Computed values

When the aqueous-phase peracetic acid oxidation of the Ge-Si bond in a Ge(SiH₃)(OH)F-SiH₃ cluster representing SiGe (3 additional explicit water molecules, 1 M etchant, stepwise oxidation, alternative to the lowest pathway found) is calculated with PBE0-D3(BJ)/SMD//B3LYP-D4 (remark: this method missed its lab check; ωB97M-V's barriers for Ge and SiGe are far above those from measured etch rates), the Gibbs free energy barrier at 25 °C (largest rise from the reactants or any preceding minimum) is 74.7 kJ mol⁻¹.
We ran LC-ωPBE-D3(BJ)/SMD//B3LYP-D4 on the oxidation of the Si–Ge bond in the SiGe cluster model Si(GeH₃)₃-GeH₃ by ClO⁻ in water (one-step oxidation, [etchant] = 1 M, 3 extra explicit H2O) (remark: this method missed its lab check; only the oxidant's O transfer was searched, and its Cl transfer may be much faster; ωB97M-V's barriers for Ge and SiGe are far above those from measured etch rates) and found that its Gibbs free energy barrier at 25 °C (largest rise from the reactants or any preceding minimum) is 102.1 kJ mol⁻¹ and its lg(k/s⁻¹) per bond from Eyring theory at 25 °C and c(etchant) = 1 mol/L is -5.1.
When the scission by HF(aq) with H₃PO₄(aq) of the Si–N bond in the Si(NH₂)₃-NH₂ cluster model of SiN_x (3 additional explicit solvent waters, etchant standard state 1 mol/L, etchant pieces together from the start, second alternative route, associative) is calculated with PBE0-D3(BJ)/SMD//B3LYP-D4 (remark: this method missed its lab check; rough, as a constrained structure stands in for a saddle; ωB97M-V's Si-N barriers are far below those from measured etch rates), the Gibbs free energy barrier at 25 °C (largest rise from the reactants or any preceding minimum) is 49.1 kJ mol⁻¹.
When the aqueous oxidation of the Si-Sn bond of SiH3-SnH3 (a cluster model of SiGeSn) by peracetic acid (3 further explicit waters, etchant at 1 mol/L, an alternative to the lowest path found, one-step oxidation) is calculated with r²SCAN-D4/SMD//B3LYP-D4 (remark: this method missed its lab check), the Gibbs free energy barrier at 25 °C (largest rise from the reactants or any preceding minimum) is 69.7 kJ mol⁻¹.
We ran ωB97M-V/C-PCM//B3LYP-D4 on the Ti–N bond-breaking reaction of TiF₃-NH₂ (a cluster representing an oxidized titanium nitride surface) with F⁻ in water (with 3 extra explicit water molecules and 1 M etchant, route where the new group first attaches to the metal) (remark: this method missed its lab check; the metal has fewer neighbors than in many solids, so may react far more easily than its film; the metal may hold too few waters; ωB97M-V's barriers on metals are below measured ones) and found that its Gibbs free energy barrier at 25 °C (largest rise from the reactants or any preceding minimum) is 43.0 kJ mol⁻¹ and its lg(k/s⁻¹) per bond from Eyring theory at 25 °C and c(etchant) = 1 mol/L is 5.3.
When hydrolysis of the Si–O bond in the SiO₂ cluster model SiF₃-OSi(OH)₃ by H2O in aqueous solution (in water alone, 1 additional explicit solvent water, associative mechanism) is calculated with r²SCAN-D4/SMD//B3LYP-D4 (remark: this method missed its lab check; the vibrations don't confirm a saddle), the Gibbs free energy barrier at 25 °C (largest rise from the reactants or any preceding minimum) is 41.3 kJ mol⁻¹ and the log10(k_Eyring/s⁻¹) per bond at 25 °C in pure water is 5.6.
We ran r²SCAN-D4/SMD//B3LYP-D4 on Si-Si bond cleavage in SiH₂(SiH₃)-SiH₃ (a cluster model of silicon) by HF in aqueous solution (2 additional explicit water molecules, 1 M etchant, associative mechanism) (remark: this method missed its lab check) and found that its Gibbs free energy barrier at 25 °C (largest rise from the reactants or any preceding minimum) is 115.5 kJ mol⁻¹ and its lg(k/s⁻¹) per bond from Eyring theory at 25 °C and c(etchant) = 1 mol/L is -7.4.
When Si–N bond cleavage by aqueous H₂F₃⁻ in the silicon nitride cluster model Si(NHSiH₃)(OH)₂-NHSiH₃ (3 additional explicit water molecules, 1 M etchant, associative mechanism) is calculated with LC-ωPBE-D3(BJ)/SMD//B3LYP-D4 (remark: this method missed its lab check; ωB97M-V's Si-N barriers are far below those from measured etch rates), the Gibbs free energy barrier at 25 °C (largest rise from the reactants or any preceding minimum) is 57.8 kJ mol⁻¹ and the lg(k/s⁻¹) per bond from Eyring theory at 25 °C and c(etchant) = 1 mol/L is 2.7.